Calculated properties

Crystal & Space group & System & Functional & Remark & O vacancy migration barrier for 3D diffusion (HSE06) [eV] \\
\hline
La3Ga2CrO9 & C2, No. 5 & ion: O, by: vacancy, directions: 3 & a search for hops corrected in HSE06 (with a learned potential, which alone relaxed some or all structures) & here with no correction for the supercell's size & 0.49 \\
LiNbO3-type NiTiO3 & - & ion: O, by: vacancy, directions: 3 & HSE06 (on a learned potential's structures, which DFT didn't relax again where its forces were small, with any size correction from that potential's own relaxations, and in HSE06's lattice) & - & 1.03 \\